DD-PBE0 on HSE06 geometries run on wurtzite AlN in P63mc, Ge on Al's site next to Li on Al's site, charge +1, spin 1, about C1 symmetry, nucleus: N with 3 Al at 1.89 to 1.92 Å and 1 Li at 2.17 Å, with the most spin (remark: the ground state is unsure) finished: ¹⁴N Fermi contact hyperfine constant = 9.53 MHz, nitrogen-14 anisotropic hyperfine parameter (A∥ − a)/2 = 17.8 MHz, ¹⁴N nuclear quadrupole coupling constant = 5.76 MHz, site spin magnetisation (Voronoi-cell integration) = 0.764 electrons
DD-PBE0 on HSE06 geometries run on h-BN in P63/mmc, pair made of substitutional aluminum on the boron site and substitutional beryllium on the boron site, at the measured lattice, charge 0, spin 1/2, about C1 symmetry, nucleus: N with 1 B at 1.41 Å, 1 Be at 1.59 Å and 1 Al at 1.79 Å, with the most spin finished: ¹⁴N Fermi contact hyperfine constant = 20.2 MHz, nitrogen-14 anisotropic hyperfine parameter (A∥ − a)/2 = 35.5 MHz, ¹⁴N nuclear quadrupole coupling constant = 5.35 MHz, site spin magnetisation (Voronoi-cell integration) = 0.714 electrons
PBEsol on HSE06 geometries run on wurtzite GaN in P63mc, Cd on Ga's site next to S on N's site, charge +1, spin 1/2, about C1 symmetry, nucleus: N with 3 Ga at 1.94 to 1.95 Å and 1 Cd at 2.21 Å, with the most spin finished: ¹⁴N Fermi contact hyperfine constant = 6.06 MHz, nitrogen-14 anisotropic hyperfine parameter (A∥ − a)/2 = 9.39 MHz, ¹⁴N nuclear quadrupole coupling constant = 0.96 MHz, site spin magnetisation (Voronoi-cell integration) = 0.198 electrons